r2SCAN+rVV10 predicts that Mo(C6H6)2 adsorbed on a full inhibitor layer of aniline (bound by aniline → C6H6N* + ½ H2; 2.0 per nm²) on bare W(110) (1.48 nm² cell) has a shortest distance from the molecule's H to the surface's W of 2.48 Å, a height of the precursor's Mo above the undisturbed layer's top heavy atom of 3.0 Å and a net Bader charge of the adsorbed molecule of -0.01 e.